Be2PoTe (P3m1) by r2SCAN+rVV10 => formation energy -0.28 eV per atom
CuReO4 (P2/c) by DFT (r2SCAN) => energy of the cheapest swap of two unlike atoms 4.05 eV
BeGa23Nb5PO48 (Cm) by r2SCAN, without spin-orbit coupling, over all directions => mean electron effective mass 2.18 electron masses
Sr12CoMo11O48 (C2) by r2SCAN+U => volume 14.6 Å³ per atom
LiAgAu2Ti2O6 (C2/m) by DFT (r2SCAN) (remark: no self-trapped carrier was found) => electron self-trapping energy 0.00 eV
RbNaLi6Si8O20 (C2/m) by hybrid DFT (HSE06) => calculated least direct gap 6.11 eV
Sr4Sb6O19 (I23) by DFT (r2SCAN) => shear modulus 50 GPa, Young's modulus 127 GPa
Pd3Pt3GeSb2 (P-62m), (11-21)-oriented surface, slab: large by the study of adsorption in BEEF-vdW (on RPBE's structures) => spread of the adsorption energy of O over BEEF-vdW's ensemble 0.27 eV, spread of the adsorption energy of OH over BEEF-vdW's ensemble 0.29 eV, spread of the adsorption energy of O less that of OH over BEEF-vdW's ensemble 0.09 eV
Ba2LuScH2O4 (I4/mmm) by HISS => calculated band gap by HISS 4.38 eV, calculated excess of the least direct gap over the band gap by HISS 0.43 eV
RaPdSi (P213) by DFT (r2SCAN) => net magnetic moment 0.00 μB per atom
ZnSn3O7 (P-1) by hybrid DFT (HSE06) => calculated band gap 2.93 eV
BiMgZnVO6 (P21/m) by DFT (r2SCAN) => volume 13.2 Å³ per atom
LiGe10MoTe8Se4 (P3m1) by r2SCAN+rVV10 => energy above competing phases 117 meV/atom
ScTiC (R-3m) by DFT (r2SCAN) => formation energy -0.63 eV per atom
WPtSi4 (Cmce), (110) surface by DFT (r2SCAN) => surface energy 1.12 J/m²
Al3H4F5 (C2/c), (1 1 0)-oriented surface by DFT (r2SCAN) => surface energy 0.83 J/m²
HgZnSn2P4 (I-42m) by hybrid DFT (HSE06) => volume 23.9 Å³ per atom
Li11Ti5O16 (P-1) by DFT (r2SCAN) => formation energy -2.75 eV per atom
Ca3Sc8ThO16 (P21), (101) surface by DFT (r2SCAN) => ionization potential 3.04 eV
Na2Sn(OH)6 (R-3) by r2SCAN+rVV10 => shear modulus 24 GPa, Young's modulus 59 GPa
C53O (R3m) by hybrid DFT (HSE06) => density 3.57 g/cm³, energy above competing phases 217 meV/atom
ordered Ba0.5Ca0.5O2 (P21/c), (0 0 1)-oriented surface by DFT (r2SCAN) => surface energy 0.55 J/m²
Ca3CuGa2P3S (R3m), no spin by DFT (r2SCAN) => formation energy -1.14 eV per atom
3R-NbS2 (R3m), (0001) surface by r2SCAN+D4 => surface energy 0.15 J/m²